Al$_2$Si$_2$O$_7$ in No. 15 / r2SCAN / hole polaron level above the VBM: 2.47 eV / hole self-trapping energy: 0.95 eV
bromotrifluoromethane in No. 14 / r2SCAN+rVV10 / hole polaron level above the VBM: 1.69 eV / hole self-trapping energy: 0.63 eV / self-trapped hole (STH) migration energy: 0.363 eV
Mg2WO5 in Cmcm / r2SCAN / hole polaron level above the VBM: 2.55 eV / hole self-trapping energy: 0.833 eV
Al$_{10}$Ge$_2$O$_{19}$ in No. 1 / r2SCAN / hole polaron level above the VBM: 2.91 eV / hole self-trapping energy: 1.247 eV
ZnInAlO4 in Cmcm / r2SCAN / hole polaron level above the VBM: 1.76 eV / hole self-trapping energy: 0.549 eV
scandium titanium oxide Sc$_4$Ti$_3$O$_{12}$ in No. 2 / r2SCAN / hole polaron level above the VBM: 1.22 eV / hole self-trapping energy: 0.37 eV / depth of the small hole polaron state localised on oxygen: 1.22 eV
cesium lithium gallium oxide Cs$_2$Li$_3$GaO$_4$ in No. 72 / r2SCAN / hole polaron level above the VBM: 1.95 eV / hole self-trapping energy: 0.738 eV
LiNbO3-type zinc metatitanate in No. 161 / r2SCAN / hole polaron level above the VBM: 0.87 eV / hole self-trapping energy: 0.248 eV
yttrium gallium oxide Y$_3$GaO$_6$ in No. 36 / r2SCAN / hole polaron level above the VBM: 1.88 eV / hole self-trapping energy: 0.60 eV / depth of the small hole polaron state localised on oxygen: 1.88 eV
Zr$_3$GeO$_8$ in No. 121 / r2SCAN / hole polaron level above the VBM: 1.36 eV / hole self-trapping energy: 0.42 eV
KTaWO6 in Ima2 / r2SCAN / hole polaron level above the VBM: 2.38 eV / hole self-trapping energy: 0.917 eV
Dy3Al5O12 in Ia-3d / r2SCAN / hole polaron level above the VBM: 2.01 eV / hole self-trapping energy: 0.648 eV